{"formula": "HfSnSe4", "sg": "P4122", "xc": "r²SCAN", "volume [Å³/atom]": 26.9}
{"formula": "Be₂VC₂", "sg": "P-3m1", "xc": "r²SCAN", "volume [Å³/atom]": 7.6}